compound, symmetry, theory, result
BaLi4Sb2, R-3m, r2SCAN+rVV10, density 3.95 g/cm3; E_compound − E_competing phases -13 meV per atom; E_coh per atom 2.96 eV per atom
Li2Zr5N7, I4/mmm, PBEsol, enthalpy of formation -1.58 eV per atom
ScPt2In2, Pmmn, r2SCAN, cell volume per atom 20.2 Å^3/atom
Pt6TiZn, P4/mmm, r2SCAN, enthalpy of formation -0.70 eV per atom